crystal & system & functional & remark & bond length S-H [Å] & bond length S-C [Å] & bond length S-Zr (to the surface) [Å] & hydrogen-bond length from H to its acceptor (donated to O) [Å] & height above the adsorbate-free surface's top heavy atom [Å] \\
\hline
hydroxylated monoclinic ZrO2(-111), with 4.5 bridging OH per nm² & S atom (bonded to H and C, and to Zr of the surface; donating an H bond to O) of intact adsorbed HexSH, coverage 0.75 per nm² & r²SCAN+rVV10 & at best metastable, as a reacted form is lower & 1.35 & 1.83 & 2.91 & 2.26 & 1.3 \\